DFT results

wurtzite AlN [P63mc], Hf on Al's site next to interstitial H, charge -1, spin 1/2, about C1 symmetry, nucleus: Al with 4 N at 1.87 to 1.92 Å, 2.97 Å from the atom with the most spin
functional: DD-PBE0 on HSE06 geometries
e²qQ/h of ²⁷Al: -1.96 MHz
Voronoi spin population of the atom: 0.120 electrons

theta-Al2O3 [C2/m], Mg on Al's site next to a vacancy of Al, charge -1, spin 3/2, on the Al site with 4 O at a mean 1.77 Å and the Al site with 6 O at a mean 1.93 Å, about Cs symmetry, nucleus: Al with 6 O at 1.82 to 1.95 Å, 4.78 Å from the atom with the most spin, mean of 2 alike
functional: PBEsol on HSE06 geometries
remark: the ground state is unsure
e²qQ/h of ²⁷Al: 4.61 MHz
Voronoi spin population of the atom: -0.003 electrons